Calculations on Mo3Al intermetallic (space group Pm-3n, no. 223) (Cr3Si structure, under uniaxial tensile stress along [110]) with r²SCAN yield a lateral strain ε_lat parallel to [001] at 15% axial extension of -2.3 %, a lateral strain ε_lat parallel to [001] at 17.5% axial extension of -2.7 %, a lateral strain ε_lat parallel to [001] at 20% axial extension of -3.0 %, a lateral strain ε_lat parallel to [001] at 22.5% axial extension of -3.3 %, a lateral strain ε_lat parallel to [001] at 25% axial extension of -3.7 % and a lateral strain ε_lat parallel to [001] at 27.5% axial extension of -4.1 %.
With RPBE on rescaled rev-vdW-DF2 geometries, we obtain for the (110) face of rhodium with one hydrogen atom incorporated substitutionally in its first atomic layer (H relaxed to one side of the vacancy, including the energy of vacancy formation) (remark: the same calculation in rev-vdW-DF2 missed its lab check on pure metals) a replacement energy of Rh by H, with ½ H2(g) as the H source and solid Rh as the Rh reservoir of 0.22 eV and an impurity segregation energy, E(this site) − E(same site type 5.2 Å deep) of -1.31 eV.
With rev-vdW-DF2, we obtain for Fe_4 cluster on monolayer MoTe2 (lowest-energy structure found, unreacted with the surface) (remark: the same calculation in r2SCAN+rVV10 missed its lab check; rests on an intact structure that is metastable against reacting with the surface; a cluster changed between flat and heaped in this method; the flat form isn't level) a formation energy per metal atom (reference: bulk metal) of 2.20 eV, a cohesive energy per atom of the adsorbed cluster, including its bonding to the surface, vs. free atoms (positive = bound) of 2.83 eV and an E_frag (2 + 2 atoms, fragments adsorbed) of 0.54 eV.
With rev-vdW-DF2 on r2SCAN+rVV10 geometries, we obtain for one triplet O2 molecule in non-crystalline Al2O3 (at one cell's bottleneck, in a ring of 5 Al and 5 O atoms, centred 1.92 Å from the nearest atom of the undisturbed glass, closest contact O to Al 2.14 Å) (remark: not checked against measurements; a learned potential made the glass; the search can miss sites where the gas takes an electron or reacts; for the intact gas, which may also react with the glass; the gas is partly an ion, which semilocal DFT favours; some of the gas's spin passes to the glass; a lower path may be missing) an activation energy of permeability (peak of the lowest-barrier path across the glass, gas-phase reference) of 3.66 eV and a diffusion activation energy ED (maximum along the most favourable pathway through the glass, measured from the most stable site) of 3.06 eV.
With r²SCAN, we obtain for Ag (space group Fm-3m, no. 225) ([100] tensile deformation with full transverse and shear relaxation) (remark: past the first instability in r2SCAN) a lateral strain normal to both the tensile axis and [010] at 12.5% elongation of -3.9 %, a lateral strain normal to both the tensile axis and [010] at 15% elongation of -4.4 %, a lateral strain normal to both the tensile axis and [010] at 17.5% elongation of -4.9 %, a lateral strain normal to both the tensile axis and [010] at 20% elongation of -5.2 %, a lateral strain normal to both the tensile axis and [010] at 22.5% elongation of -5.6 % and a lateral strain normal to both the tensile axis and [010] at 25% elongation of -5.8 %.
With optB88-vdW//rev-vdW-DF2, we obtain for the reaction Al(CH3CH(CH2)CH3)(Cp)* → Al(CH3CH(CH2)CH3)* + (Cp)* on Al/Ru-terminated RuAl(110) (remark: this method puts whole depositions too far uphill; an adsorbate's ring lies on the surface, and has nearly left its metal) a surface reaction energy ΔE, each adsorbate in its own cell of -0.36 eV.
Calculations on wurtzite BeO doped with 25% Zn on the cation sites (σ = 0, single SQS configuration, Be36Zn12O48) with r2SCAN+rVV10 (remark: not checked against measurements) yield an a-axis lattice parameter of 2.825 Å and a c-axis lattice constant of 4.573 Å.
Calculations on CaO in the rock-salt structure with Be occupying 8 of the 16 Ca sites in the cell (one quasirandom arrangement, vanishing stress tensor, sp. gr. P1, pseudocubic directions labeled so that a ≤ b ≤ c) with r2SCAN+rVV10 (remark: this method missed its lab check; the rock-salt cell is probably only metastable; the rock-salt cell is partly reconstructed) yield a polar soft-mode frequency ωSM along a of 122 1/cm, a soft phonon frequency for polarization along b of 122 1/cm, a soft-mode frequency along the c axis of 275 1/cm, a fractional soft-mode contribution to ε_ion along a of 0.10, a soft-mode fraction of the ionic dielectric constant along b of 0.10 and a proportion of the ionic dielectric response along c arising from the soft phonon of 0.06.
With HSE, we obtain for an O monovacancy close to the am-SiO2/beta-Ga2O3(-201) heterointerface (1.0 Å from interface 1 on the β-Ga2O3 side, 3-fold Ga-coordinated site) (remark: one site in one model; shallow levels aren't counted) a stable charge state q for EF at valence-band maximum of β-Ga2O3 of 2 e and an equilibrium charge state for EF at EC of β-Ga2O3 of 0.00 e.
With HSE06 on r2SCAN geometries, we obtain for an O atom (bonded to 2 Ga and 1 Zn; 3.15 Å from the defect) at an O vacancy (charge 0; the missing O was bonded to 2 Ga and 1 Zn; nearest metals Ga at 1.5 Å, Ga at 1.7 Å, Zn at 2.5 Å, Ga at 3.5 Å and Ga at 3.8 Å) in amorphous ternary oxide containing gallium and zinc in a mole ratio of 1 to 1 (remark: such values missed their lab check; a learned potential made the glass) an oxygen-17 quadrupolar coupling C_Q of 6.46 MHz.
With r2SCAN on r2SCAN+rVV10 geometries, we obtain for the adsorbed product of the step O-H* + SiMe(OMe)3 → O-SiMe(OMe)2* + MeOH on low-cristobalite SiO2 (101) facet terminated by single silanols at 4.9/nm² (adsorption density 0.61 nm⁻²) (remark: the product may have lower forms) a vacuum level with the adsorbate relative to that of the adsorbate-free surface of -0.68 eV.
Calculations on a Nb_Si center in 4H-SiC (1×10²⁰ neutral defects per cm³ on Si k sites of the 4H polytype, 1 unpaired electron each, orientationally averaged) with HSE06 (partly with r2SCAN force constants) + T-matrix and Boltzmann transport (remark: the same calculation in r2SCAN missed its lab check; leaves out scattering by the defect's spin or reorientation; rough, as its electronic state depends on the k-points; the force constants are rough) yield a phonon thermal conductivity at 200 K of 175 W/m·K, a phonon thermal conductivity at 400 K of 106 W/m·K and a phonon thermal conductivity at 600 K of 79.2 W/m·K.
Calculations on an adsorbed Rh monomer on ML 1T-ZrS2 with HSE06+D3(BJ)//r2SCAN+rVV10 (remark: the same calculation in r2SCAN+rVV10 missed its lab check on metal adatoms) yield an energy of adsorption from the free atom (negative for stable adsorption) of -4.239 eV.
Calculations on Tc on Ti's site in rutile TiO2 (space group P42/mnm) (net spin 3 μB at charge 0 and 2 μB at charge -1) with DD-r2SCAN (remark: depends on the cell's size; from an extrapolated curve; such values missed their lab check) yield a lattice relaxation energy in charge state -1, starting from the relaxed structure of charge state 0 of 0.78 eV and a HR factor, q = -1, starting at the q = 0 geometry of 19.
Calculations on gaseous EtPO3H2 (name: ethylphosphonic acid) with binary-encounter-Bethe (BEB) theory on G0W0 levels//ωB97X-D3(BJ) (remark: this method missed its lab check) yield a maximum total ionisation cross section by electron impact of 13.9 Å².
Calculations on an N atom (bonded to 3 Ga at 1.87 to 1.88 Å; 3.6 Å from the defect's centre; 0.8 Å into the GaN from the interface at the N face (000-1) of GaN) at a Si dangling bond (backed by three N) (charge 0; spin moment 1 μB; 1.0 Å into the amorphous Si3N4 from the interface at the N face (000-1) of GaN) in a stack of Si3N4 on the polar faces of GaN with r2SCAN ΔSCF on HSE06 geometries (remark: atoms' shifts narrowly missed their lab check; one small model of the interface; the mean of any spin-split line) yield a XPS binding-energy shift of N 1s from the same atom's defect-free value of 0.00 eV.
Calculations on the gas-phase ligand-exchange reaction RuHCl(CO)3 + SiH4 → RuH2(CO)3 + SiH3Cl with r2SCAN-D4//ωB97X-D3(BJ) (remark: not checked against measurements; the saddle lies below the separated products) yield a H(TS) − H(separated reactants) at 298 K on the singlet (S = 0) surface of 4.1 kJ/mol.
With rev-vdW-DF2, we obtain for SiH3Cl(ads) → SiH3(ads) + Cl(ads) on Si-terminated tetragonal MoSi2(112), (CH3)3CN-precovered at 2.4 nm⁻² (periodic surface cell of 1.65 square nanometres) (remark: the barrier may be too low, as DFT didn't follow the whole path) a d(Si–Cl) at the transition state for the bond being cleaved of 2.77 Å, an absolute value of the transition-state imaginary frequency, frozen slab of 177 1/cm, a net adsorbate charge at the transition state from Bader analysis of -0.64 e and a zero-point vibrational energy correction to the forward reaction barrier of -0.09 eV.
Calculations on Al on Ga's site with added F near the interface of amorphous HfO2 on amorphous InGaZnO4 (6.4 Å into the amorphous InGaZnO4 from interface 1) with r²SCAN (remark: one site in one model; shallow levels aren't counted) yield a thermodynamically stable charge state for all Fermi levels in the gap of amorphous InGaZnO4 of -1 e.
With rev-vdW-DF2, we obtain for an ordered monolayer of the alcohol C8H18O (R-OH → RO* + H*, R = octyl, H* on a surface anion) on clean wz-ZnO(10-10) surface (surface density 2.98 molecules per nm², 1 in each cell) a number of gauche defects in the chains of 0 per cell, a number of adsorbate–surface bonds averaged over the molecules of 1 per molecule and a distance from the adsorbed molecule's O to the surface Zn it is bonded to of 1.93 Å.
With HSE, we obtain for the (H_i–Nb_Hf) defect complex in monoclinic HfO2 (space group P2_1/c, no. 14) (spin state with total moment 1 μB for defect charge +1 and 0 μB for defect charge 0, metastable form of the defect at charge +1) (remark: a lower electronic state was found; the host also self-traps holes; such energies were too low in their lab check) a vertical emission energy for recombination of a valence band hole with the defect in charge state 0 of 0.70 eV.
Calculations on W at the Ir(111)/TaN(0001) coincidence interface with Ta-terminated WC-type TaN (1 solute per 1.02 nm², 16:13 surface unit cell match, twist angle 13.9°, TaN strain 2.7% and 2.7%) with GGA-PBEsol (remark: the same calculation in r2SCAN missed its lab check; an idealized interface, with no sites tried inside the TaN; the conductor would break within itself first) yield a Rice-Wang strengthening energy per solute atom (positive = strengthening, negative = embrittling), solute remaining on the TaN surface of 2.82 eV.
With r2SCAN on PBEsol geometries, we obtain for randomly placed I atoms on Al sites in Al (space group Fm-3m) (2.9 per 100 lattice sites) (remark: many defects may have changed form on relaxing; a cell changed shape, which a film might not allow) a density of states at the Fermi level of 0.40 states/(eV atom).
With PBEsol ΔSCF on HSE06 geometries, we obtain for an O atom (bonded to 3 Al at 1.76 to 1.86 Å; 3.8 Å from the defect's centre; 4.6 Å into the amorphous Al2O3 from the interface) at an O vacancy with added 2 F (charge 0; 2.3 Å into the amorphous Al2O3 from the interface) in a stack of amorphous Al2O3 on amorphous InGaZnO4 (remark: atoms' shifts narrowly missed their lab check; one small model of the interface) a XPS binding-energy shift of O 1s from the same atom's defect-free value of -0.31 eV, an O 1s ΔBE, initial-state part (with defect minus without, same atom) of -0.50 eV and a final-state relaxation contribution to the O 1s BE shift vs. the same atom with no defect of 0.19 eV.